With binary-encounter-Bethe (BEB) theory on Hartree-Fock orbitals with an ωB97M-V threshold, we obtain for gaseous tBuBr (name: tert-butyl bromide) (remark: not checked against measurements) an electron-impact TICS at 70 eV of 14.7 Å², an electron-impact TICS at 100 eV of 14.2 Å², an electron-impact TICS at 200 eV of 11.0 Å², an electron-impact TICS at 500 eV of 6.34 Å² and an electron-impact TICS at 1000 eV of 3.82 Å².